r2SCAN gives As4 Si3 (space group Cm) (no spin) a formation energy of 0.00 eV/atom.
r2SCAN+rVV10 predicts that the (2 0 1) surface of Ge1 Ir1 Sc1 (space group Pnma) has a surface energy of 2.03 J/m2.
r2SCAN gives the (0001) surface of Ca1 Sn1 Zn1 (space group P6₃/mmc) a surface energy of 0.79 J/m2.
r2SCAN gives the (2 2 1) surface of N1 Ta2 (space group P4₂/mnm) a work function of 3.67 eV.